## Li3Ti4O8 (space group P-4m2), wavelength: 555, thickness: 200
r2SCAN, for the best-conducting or the mean polarisation results
energy of the lowest plasmon for the best-conducting or the mean polarisation: 2.09 eV

## tetragonal O12 Sr4 Ta3 Ti1 (space group No. 123)
r2SCAN, for the best-conducting or the mean polarisation results
energy of the lowest plasmon for the best-conducting or the mean polarisation: 2.08 eV

## SrNd2B15H2 (space group I4/mmm)
r2SCAN, for the best-conducting or the mean polarisation results
energy of the lowest plasmon for the best-conducting or the mean polarisation: 1.78 eV

## Bi3Te2S2 (space group C2/m)
r2SCAN+rVV10, for the best-conducting or the mean polarisation results
remark: above a zero of ε1 at 1.13 eV that is too damped to count
energy of the lowest plasmon for the best-conducting or the mean polarisation: 15.91 eV

## Tl2InTaS2 (space group R3m)
r2SCAN+rVV10, for the best-conducting or the mean polarisation results
remark: above a zero of ε1 at 4.76 eV that is too damped to count
energy of the lowest plasmon for the best-conducting or the mean polarisation: 11.00 eV

## monoclinic Al1 B6 Be12 (space group No. 12)
r2SCAN, for the best-conducting or the mean polarisation results
energy of the lowest plasmon for the best-conducting or the mean polarisation: 2.56 eV

## tetragonal In1 Mg1 (space group No. 123)
r2SCAN, for the best-conducting or the mean polarisation results
energy of the lowest plasmon for the best-conducting or the mean polarisation: 11.51 eV

## AgTe3 (space group R-3m), wavelength: 633, thickness: 10
r2SCAN+rVV10, for the best-conducting or the mean polarisation results
remark: above a zero of ε1 at 0.63 eV that is too damped to count
energy of the lowest plasmon for the best-conducting or the mean polarisation: 16.01 eV

## rhombohedral Ca1 N5 Ti4 (space group No. 166)
r2SCAN, for the best-conducting or the mean polarisation results
remark: above a zero of ε1 at 2.00 eV that is too damped to count
energy of the lowest plasmon for the best-conducting or the mean polarisation: 12.37 eV

## CdIn (space group R-3m)
r2SCAN, for the best-conducting or the mean polarisation results
energy of the lowest plasmon for the best-conducting or the mean polarisation: 9.45 eV

## tetragonal Li10 Na2 Sb1 Sn3 (space group No. 123)
r2SCAN, for the best-conducting or the mean polarisation results
energy of the lowest plasmon for the best-conducting or the mean polarisation: 1.87 eV

## cubic Hf12 Li3 Mg1 N16 (space group No. 229)
r2SCAN, for the best-conducting or the mean polarisation results
energy of the lowest plasmon for the best-conducting or the mean polarisation: 2.02 eV